First-principles data

Calculations on an O atom (bonded to 2 Ga and 1 Zn; 3.89 Å from the defect) at interstitial H (charge -1; as H on metal; nearest metals Zn at 1.6 Å, Zn at 1.7 Å, Zn at 3.0 Å, Ga at 3.1 Å and Zn at 3.2 Å) in amorphous InGaZnO4 with LAK on r²SCAN geometries (remark: such values missed their lab check; a learned potential made the glass; usually not the lowest form at this charge) yield a quadrupole coupling C_Q of ¹⁷O of 4.38 MHz.
With r²SCAN ΔSCF on r²SCAN+rVV10 geometries, we obtain for a surface Hf atom (bonded to 4 O, and to F of the adsorbate; 0.8 Å below the adsorbate-free surface's top heavy atom) beside reacted HF (split into F (on Hf) and H (on O)) on bare monoclinic HfO2(001) (coverage 0.95 per nm²) (remark: its lab check passed, but had no case like this; the surface is metastable, as it has a lower form; other products may be lower; less sure for a transition metal in a compound) a core-level Hf 4f7/2 binding-energy shift (relative to the substrate's own line) of 0.00 eV, an initial-state part of the Hf 4f7/2 shift (relative to the substrate's own line) of -0.42 eV and a final-state (screening) part of the Hf 4f7/2 shift (relative to the substrate's own line) of 0.42 eV.
With GGA-PBEsol, we obtain for P<sub>i</sub> diffusion in zinc blende gallium monoarsenide (F-43m, #216) (path: the lowest for long-range travel, charge +1) a migration barrier of 0.53 eV.
With r²SCAN+rVV10, we obtain for one Al atom adsorbed on a freestanding 1H-MoS<sub>2</sub> monolayer bearing one upper-surface V_S, at 6% biaxial tension (activated state for permeation through the membrane) a height above the sheet's mid-plane of 0.00 Å, a Bader charge of Al of 2.33 e, a Hirshfeld moment of Al of 0.05 μB, a net spin moment of 3 μB, a shortest Al-S distance of 2.23 Å and a shortest Al-Mo distance of 2.32 Å.